Calculated properties

According to r2SCAN meta-GGA, Al substituting for Sn in Pd8AuSn2 (P-1) (1 in 6) has a substitution energy of -0.77 eV.
According to DFT (PBEsol), Ba3Se2Po (P-3m1) has a bulk modulus B_0 of 36 GPa.
According to mBEEF, a two-dimensional crystal of ZrSHCl (R3m) (2 monolayers) (remark: doubtful) has an electron affinity χ of 6.03 eV.
At the r2SCAN meta-GGA level, a W-for-Ca substitution in infinite-layer CuCaO2 (x_W = 25%) shows a density of states N(E) averaged over approximately E_F ± 0.4 eV of 0.417 states/eV per atom.
As measured, bulk CaC6 (R-3m) has a band gap of 0 eV (a metal, no gap). At the HSE06 hybrid DFT level, the (10-10) face of calcium-intercalated graphite (CaC6) (t_film = 6.2 Å) shows a calculated E_gap of 0.00 eV.
According to r2SCAN meta-GGA, Pt2NiCo8 (Cm) has an E_f of -0.06 eV atom⁻¹.
At the HSE06 hybrid DFT level, the (010) surface of HfNb3C2N2 (Cm) (4.6 Å film) shows a work function of 3.85 eV.
According to DFT (PBEsol), neutral antisite Ti on the Al sublattice in AlCu2Ti3 (P4/mmm) (24-site supercell, all Δμ = 0 relative to the elemental phases) has a formation energy E_f of 0.94 eV.
At the r²SCAN+rVV10 level, the (100) VSiSb surface (P4/nmm) (t_film = 3.5 Å) shows a largest single-site spin moment (m_max) of 1.916 μ_B.
According to DFT-LDA, a Ge-for-Sb substitution in NiSbS (nickel antimony sulfide) (P213) (substitution level 1/8) has a density of states N(E) averaged over approximately E_F ± 0.4 eV of 0.476 states/eV per atom.
At the DFT (PBEsol) level, Li substituting for Hg in Cd5HgS3Se3 (P3m1) (1 in 4) (remark: doubtful: the moment doesn't fit the electron count, so bands are partly filled on this k-mesh) shows a total magnetization of the cell of 0.553 μ_B and a largest single-site spin moment (m_max) of 0.088 μ_B.
At the DFT-LDA level, a (100) surface slab of PtCo2Mo (approx. thickness 7 Å, Ni instead of the outermost Co) shows a net magnetic moment μ of 0.13 Bohr magnetons per atom.
According to HSE06+D3(BJ), OsOCl2 (Immm) has a density of states N(E) averaged over approximately E_F ± 0.4 eV of 0.148 states/eV per atom.
At the PET-OMAD-S (machine-learned potential) level, CdZnAg4Ge2Se6Te2 (Pm) shows a mean atomic volume of 26.3 Å³/atom.
According to HSEsol, the (100) surface of GdZnAsO (P4/nmm) (7.9 Å film) has a valence band maximum below the vacuum level of 4.05 eV.
According to r²SCAN+D3(BJ)-ATM, the (110) surface of Cu2SnSSe2 (Cmc21) (11.8 Å film) has a surface formation energy of 0.51 J/m^2.
According to r2SCAN meta-GGA, a Zn-for-In substitution in GaInMg2 (P4/mmm) (x_Zn = 12.5%) (remark: doubtful: the k-mesh, or the interpolation on it, may be too coarse) has a lattice parameter a of 3.184 Å, a unit-cell parameter c of 8.034 Å, a mean distance between the dopant and its 12 nearest neighbours of 3.108 Å and a relative change in volume per atom of -1.329 %.
According to SevenNet-l3i5 (machine-learned potential), LiCrSe2 (R-3m) has a Hill shear modulus of 22.60 GPa, a Hill-averaged Young's modulus of 58.22 GPa, an elastic stiffness c11 of 93.23 GPa, an elastic stiffness c12 of 35.65 GPa, an elastic stiffness c13 of 27.13 GPa and an elastic stiffness c33 of 58.93 GPa.
According to HSE06 hybrid DFT, Pb2TeS (Pmmm) has an E_f of -0.48 eV atom⁻¹.
At the DFT-LDA level, a neutral N vacancy in HgZnC4N4Se4 (P1) (28-atom cell, from the pure elements) (remark: doubtful: it includes the strain energy of another functional's geometry) shows a formation energy E_f of 3.55 eV.
At the r²SCAN+rVV10 level, the (100) AlGaZn2Ca surface (Imm2) (t_film = 6.1 Å) shows a density of states N(E) averaged over approximately E_F ± 0.2 eV of 0.524 states/eV per atom.
According to DFT-LDA, an Ir-for-Ge substitution in pyrite-type GeN2 (substitution level 1/8) has a calculated max. energy gap near E_F of 1.881 eV and a calculated energy gap between occupied and unoccupied states of 0.000 eV.
At the DFT (PBEsol) level, In2La4O (I4/mmm) shows an elastic stiffness c33 of 67.13 GPa, an elastic stiffness c44 of 7.53 GPa, a Poisson's ratio (Hill) of 0.360, an aggregate compressional wave velocity V_P of 3.484 km s⁻¹, an isotropic aggregate V_S of 1.631 km s⁻¹ and a θ_D from elastic constants of 178.5 K.
According to DFT (PBEsol), Cs2AuCdO (P21/m) has a softest optical mode frequency at q = 0 (negative if unstable) of 25.68 cm⁻¹.
According to HSE06 hybrid DFT, hexagonal potassium bismuthide (P63/mmc) has a calculated minimum direct energy gap of 0.478 eV.
According to HSE06 hybrid DFT, the (10-10) Al3AuY3Si2 surface (P-62m) (t_film = 6.0 Å) has a density of states N(E) averaged over approximately E_F ± 0.2 eV of 0.165 states/eV per atom.
At the r2SCAN meta-GGA level, BiPbAsO5 (P-1) (remark: doubtful) shows an orientationally averaged effective hole mass (harmonic average) of 2.345 m0.
At the r2SCAN meta-GGA level, a neutral Ru vacancy (14-fold site) in Ru3CuAl4 (Pmmm) (32-atom cell) shows a density of states N(E) averaged over approximately E_F ± 0.4 eV of 0.322 states/eV per atom.
At the WC level, a neutral Pd vacancy (site 3 of 4) in Ca2Pd7GaP3 (I-4m2) (26-atom cell, from the pure elements) (remark: doubtful: it includes the strain energy of another functional's geometry) shows a formation energy E_f of 1.54 eV.
According to MACE-MPA-0 (machine-learned potential), a Si-for-Ga substitution in niobium gallium carbide MAX phase (P63/mmc) (substitution level 1/8) has a substitution energy of 0.06 eV.
At the r²SCAN+SOC level, a neutral Mo vacancy (next to 8 Mo) in NiMo7 (Im-3m) (32-atom host supercell, Mo-rich regime) shows a formation energy E_f of 2.93 eV.
At the DFT-LDA level, an O-for-N substitution (site 3 of 4) in Hf2CN (Pmm2) (substitution level 1/8) shows a density of states N(E) averaged over approximately E_F ± 0.4 eV of 0.204 states/eV per atom.